{"compound": "KSc3In2Se2S4", "space_group": "C2/m", "method": "r2SCAN+rVV10", "net magnetic moment μ [μ_B/atom]": 0.00}
{"compound": "Cs3Na2CuAs2 (cesium sodium copper arsenide)", "space_group": "P63/mmc", "method": "r2SCAN+rVV10", "net magnetic moment μ [μ_B/atom]": 0.00}
{"compound": "Hf2Zr2C2O2N", "space_group": "R-3m", "method": "r²SCAN", "net magnetic moment μ [μ_B/atom]": 0.00}
{"compound": "RuRhIr2Pt2", "space_group": "P2/m", "method": "r²SCAN", "net magnetic moment μ [μ_B/atom]": 0.00}
{"compound": "Rh2BiSb (rhodium bismuth antimonide)", "space_group": "P21/m", "method": "r2SCAN+D4", "net magnetic moment μ [μ_B/atom]": 0.00}
{"compound": "UGeTe4", "space_group": "Cmc21", "method": "HSE06+D3", "net magnetic moment μ [μ_B/atom]": 0.00}
{"compound": "CaTh2N3 (calcium thorium nitride)", "space_group": "P-3m1", "method": "r2SCAN+rVV10", "net magnetic moment μ [μ_B/atom]": 0.00}
{"compound": "CsGaGe4Se10", "space_group": "I-4", "method": "r2SCAN+rVV10", "net magnetic moment μ [μ_B/atom]": 0.00}
{"compound": "CaRhO3 (calcium rhodium oxide)", "space_group": "R-3", "method": "r²SCAN", "remark": "the magnetic order is undecided", "net magnetic moment μ [μ_B/atom]": 0.20}
{"compound": "BaIrGeO", "space_group": "P4/nmm", "method": "r2SCAN+rVV10", "net magnetic moment μ [μ_B/atom]": 0.00}
{"compound": "Ni3Pt6InSn2Sb6", "space_group": "P-62m", "method": "r²SCAN", "net magnetic moment μ [μ_B/atom]": 0.00}
{"compound": "Sr2Pb3O8 (strontium lead oxide)", "space_group": "C2/m", "method": "r²SCAN", "net magnetic moment μ [μ_B/atom]": 0.00}